Within r2SCAN+rVV10, TeO [#4] is found to have a density ρ of 5.72 g/cc and a decomposition energy (negative if stable) of 24 meV/atom. In experiments on TeO (amorphous), the density is 5.68 g/cm³.
Cd3Be2O5 [P42/mnm] was studied in r²SCAN, where its density ρ equals 6.53 g/cc, its decomposition energy (negative if stable) equals 96 meV/atom and its cohesive energy equals 4.35 eV/atom.